DFT results

GdCuGe (P-6m2, No. 187); r²SCAN; density 8.18 g/cm³; energy above competing phases 31 meV/atom; cohesive energy 4.62 eV/atom; states at Fermi level 0.41 per eV per atom